substitutional nitrogen impurity (N_O) in amorphous InGaZnO$_{4}$, mean over 6 sites with 1 In + 1 Ga + 1 Zn around the replaced O
functional: HSE06 hybrid DFT
remark: a learned potential made the glass; not checked against measurements, and a related check on crystals missed
reaction energy E$_{r}$ for occupying the vacant O site from ½N$_{2}$ (charge state going from 0 to -1, electron chemical potential at the CBM, negative if downhill): 0.02 eV
reaction energy E$_{r}$ for occupying the vacant O site from ½N$_{2}$ (charge state going from +2 to -1, electron chemical potential at the CBM, negative if downhill): 0.04 eV